Calculated properties

When the reaction MoO2Cl2 → MoOCl2* + O* at a full inhibitor layer of aniline (bound by aniline → C6H6N* + ½ H2; 3.0 per nm²) on bare Rh(111) surface (surface cell area 0.99 nm²) is calculated with r²SCAN+rVV10 (remark: an unconfirmed saddle; r2SCAN+rVV10's magnetism here may be an artefact), the q_Bader of the reacting Rh atom at the transition state is 0.10 e, the q_Bader of the reacting Mo atom at the transition state is 2.37 e and the q_Bader of the reacting O atom at the transition state is -1.02 e.
When tetrakis(dimethylamido)hafnium adsorbed on a full inhibitor layer of (dimethylamino)dimethyl(octyl)silane (bound by SiMe2(nOct)(NMe2) → SiC11H26N* + CH3*; 1.3 per nm²) on bare W(110) surface (surface cell area 1.48 nm²) is calculated with optB88-vdW//r²SCAN+rVV10 (remark: not checked against measurements; its electronic state is in doubt), the E_ads of the molecule (negative = bound) is -1.08 eV.
We ran rev-vdW-DF2//r²SCAN+rVV10 on the reaction Si-H* + MoCl5 → Si-MoCl4* + HCl on (0001)-oriented 4H-SiC whose topmost Si atoms each carry one chemisorbed H (surface cell area 0.98 nm²) (remark: r2SCAN+rVV10 missed its lab check on barriers; from a constrained structure, not a true saddle; on the hexagonally stacked one of this polytype's two terraces) and found that its activation barrier from the adsorbed state is 2.08 eV and its ΔE_TS (vs. separated reactants) is 1.73 eV.
We ran transition-state theory on optB88-vdW//r²SCAN+rVV10 on the reaction MoCl5 → MoCl4* + Cl* at a full inhibitor layer of iodoethane (bound by EtI → C2H5* + I*; 2.6 per nm²), less one molecule per cell, on bare Mo(110) surface (supercell area 1.54 nm², p_gas = 10 Pa) (remark: not checked against measurements; an upper limit; its electronic state is in doubt; the inhibitors move aside, over an unknown barrier; with estimated vibrations) and found that its log10 of the net rate per site in s⁻¹ at 250 °C, ignoring competing reactions is 4.1, its log10 of the net rate per site in s⁻¹ at 400 °C, ignoring competing reactions is 4.1 and its log10 of the net rate per site in s⁻¹ at 550 °C, ignoring competing reactions is 4.0.